First-principles data

An O atom (bonded to 2 Hf at 2.05 to 2.09 Å and 1 La at 2.25 Å; bonded to the added La; 2.0 Å into the monoclinic HfO2 from the interface) at an O vacancy with 2 La in place of 2 Hf beside it (charge 0; 0.9 Å into the monoclinic HfO2 from the interface) in a stack of HfO₂ (monoclinic, (001) orientation) on SiO₂ (amorphous) was studied in HSE06 ΔSCF (remark: atoms' shifts narrowly missed their lab check; one small model of the interface; includes a wider rearrangement of the stack), where its change in the same atom's O 1s binding energy on introducing the defect equals -0.06 eV.

polar o-HfO₂ co-doped on the cation sublattice with Sc (6.25%) and Nb (6.25%) (zero stress, one Hf₂₈Sc₂Nb₂O₆₄ special quasirandom structure (SQS)) was studied in r2SCAN+rVV10 (remark: not checked against measurements), where its Hill bulk modulus, B_H equals 222 GPa and its shear modulus (Voigt–Reuss–Hill average) equals 118 GPa.

Within r2SCAN+rVV10, the Mo/o-Hf₀.₅Zr₀.₅O₂/Mo stack in short circuit ((001)-oriented Pca2_1 film, (110)-oriented metal) (8 cation monolayers, ordered alloy, bcc Mo epitaxially strained to the film, abrupt interfaces, single domain, cubic fluorite reference for P, H added at the top interface (added atoms per outermost cation = 1/2)) (remark: not checked against measurements) is found to have a change in mean electron barrier of both interfaces on polarization reversal (P_up − P_down) of 0.27 eV, an energy of the up-polarized state relative to the down-polarized state of -0.20 J/m2 and a first-order offset voltage applied to the top electrode to make P_up and P_down equally stable of 0.18 V.

Within r2SCAN + T-matrix and Boltzmann transport, phosphorus incorporated on the oxygen sublattice in α-Ga₂O₃ (q = -1, defect density 1×10²⁰ cm⁻³, without phonon-carrier scattering, orientational average) (remark: this method missed its lab check on dopants that give free carriers; the defect's scattering is probably a little low) is found to have a phononic thermal conductivity k_ph at 200 K of 19.1 W/(m K), a phononic thermal conductivity k_ph at 400 K of 9.74 W/(m K) and a phononic thermal conductivity k_ph at 600 K of 6.71 W/(m K).

Within r2SCAN-D4/SMD//B3LYP-D4 with no outer waters, [Ru(C₃H₄N₂)(H₂O)₅]³⁺ + C₃H₄N₂ ⇌ [Ru(C₃H₄N₂)₂(H₂O)₄]³⁺ + H₂O in water (ligand, in any protonation state: imidazole) (remark: the same calculation in ωB97M-V/SMD missed its lab check; the method's mean absolute error on like measurements is 8.8 log units) is found to have a log stability constant (log₁₀ K) at 25 °C of 11.9.

Within HSE06-D3(BJ)//r2SCAN+rVV10, the reaction O-[C3H7Cl2Si]* + MoO2Cl2 → O-MoOCl2(O[C3H7Cl2Si])* at a full inhibitor layer of trichloro(propyl)silane (bound by Si(nPr)Cl3 + H* → SiC3H7Cl2* + HCl; 2.7 per nm²) on amorphous Al₂O₃ with 7.2 OH/nm² (1.11 nm² supercell) (remark: not checked against measurements; one patch of a glass that a learned potential made; the slab has a lower form) is found to have a final-state energy with products adsorbed, relative to reactants at infinite separation of -1.17 eV.

A C atom (in C5H7CuO2; bonded to H and 2 C, and to Ru of the surface) of the adsorbed product of the step Cu(acac)2 → Cu(acac)* + acac* on bare Ru(0001) slab (surface coverage 0.99 nm⁻²) was studied in r2SCAN ΔSCF on r2SCAN+rVV10 geometries (remark: its lab check passed, but had no case like this; the product may have lower forms), where its BE(C 1s) relative to the Fermi edge with single-line experimental calibration equals 284.09 eV.

the aqueous cleavage of the Sb-O bond of Sb(OH)2-OSb(OH)2 (a cluster model of the native oxide of a III-V compound of Sb) by H3PO4 (3 additional explicit water molecules, 1 M etchant, associative mechanism) was studied in ωB97M-V/C-PCM//B3LYP-D4 (remark: this method missed its lab check; the change with temperature is unreliable), where its log10 of the per-bond transition state theory rate in s⁻¹ at 80 °C in 1 M etchant equals 5.0 and its log10 of the per-bond transition state theory rate in s⁻¹ at 160 °C in 1 M etchant equals 4.2.